[r²SCAN+rVV10] C13H10BrNO (P21): absolute value of the nuclear quadrupole coupling constant of nitrogen = 3.76 MHz, highest zero-field quadrupole resonance frequency of the N nuclei = 2.88 MHz, EFG V_zz (Br) = 73.2 ×10²¹ V/m², asymmetry parameter η of the Br EFG tensor = 0.08, absolute value of the nuclear quadrupole coupling constant of bromine = 546 MHz, highest zero-field quadrupole resonance frequency of the Br nuclei = 273 MHz